First-principles data

According to r²SCAN, tetragonal GaIrNiV [I-4m2] has an abs(m_spin) on V (SOC) of 0.62 Bohr magnetons, an abs(m_spin) on Ni (SOC) of 0.37 Bohr magnetons and a total spin magnetic moment with spin-orbit coupling of 0.99 μB per formula unit.